According to r2SCAN meta-GGA, B₂BeO₄ [#9] has an energy of formation of -2.68 eV/atom.

At the r2SCAN meta-GGA level, LuSnZr [#62] shows an energy of formation of -0.54 eV/atom.

According to r2SCAN meta-GGA, HfTiB4 [Immm] has an energy of formation of -1.06 eV/atom.

According to r2SCAN meta-GGA, vanadium(II) oxide [#63] has an energy of formation of -2.20 eV/atom. Measurements on VO (Fm-3m) find a formation enthalpy of -431 kJ/mol, or -2.23 eV/atom (298 K).

According to r²SCAN+rVV10, BrTe₂Tl₅ [#140] has an energy of formation of -0.50 eV/atom. As measured, it has a formation enthalpy of -344.5 kJ/mol (298 K, EMF).

According to DFT (PBE), C₅Sc₂Ta₃ [#166] has an energy of formation of -0.69 eV/atom.

At the r²SCAN+rVV10 level, F₃Mn₂NiO₉P₃ [#186] shows an energy of formation of -2.37 eV/atom.

According to r²SCAN+rVV10, CoO(OH) [Pna21] (no spin) has an energy of formation of -1.28 eV/atom.

According to r2SCAN meta-GGA, CoSnZr [#189] (spin-unpolarized) has an energy of formation of -0.41 eV/atom.

At the r²SCAN+U level, F₂FeK₂O₄S [#2] shows an energy of formation of -2.21 eV/atom.

According to r2SCAN meta-GGA, ClNZn₂ [#166] has an energy of formation of -0.38 eV/atom.

According to r2SCAN meta-GGA, BaCd₂ [#227] has an energy of formation of -0.32 eV/atom.

At the DFT (PBE) level, lithium beryllium silicate [#20] shows an energy of formation of -2.61 eV/atom.

At the r2SCAN meta-GGA level, Ba₂In₅Pd₁₂ [#166] shows an energy of formation of -0.48 eV/atom.

According to HSE06 hybrid DFT, CuF₆Rh [#148] has an energy of formation of -1.65 eV/atom.

According to r2SCAN meta-GGA, LiMo₂O₄ [#2] has an energy of formation of -2.08 eV/atom.